Task: estimate the ωB97M-V/C-PCM//B3LYP-D4 result for the aqueous reaction HF + Si(OH)3(C(SiH3)3) → SiF(OH)3 + SiH3(CH(SiH3)2) (1 molar in pure water, molecules treated as undissociated, explicit solvent omitted) (remark: checked against only a few measurements).
Answer: change in Gibbs energy on reaction at 25 °C -121.2 kJ mol⁻¹

Q: What does r²SCAN-D4/SMD//B3LYP-D4 give for the reaction H2O2 + GeH(OH)(GeH3)2 → H2O + GeH(OOH)(GeH3)2 in aqueous solution (1 molar in pure water, molecules treated as undissociated, explicit solvent omitted) (remark: checked against only a few measurements)?
A: The change in Gibbs energy on reaction at 25 °C is 2.2 kJ mol⁻¹.

Task: estimate the r²SCAN-D4/SMD//B3LYP-D4 result for the aqueous reaction H3PO4 + H6N2O2Si2 (SMILES O[Si]1(O)N[SiH2]N1) → Si(OH)2(NHSiH2NH2)(OP(O)(OH)2) (1 molar in pure water, molecules treated as undissociated, explicit solvent omitted) (remark: checked against only a few measurements).
Answer: change in Gibbs energy on reaction at 25 °C -129.1 kJ mol⁻¹

Task: estimate the r²SCAN-D4/SMD//B3LYP-D4 result for the reaction HF + GeH(SiH3)3 → GeHF(SiH3)2 + SiH4 in aqueous solution (1 molar in pure water, molecules treated as undissociated, explicit solvent omitted) (remark: checked against only a few measurements; the continuum hydrates HF too weakly).
Answer: change in Gibbs energy on reaction at 25 °C -21.2 kJ mol⁻¹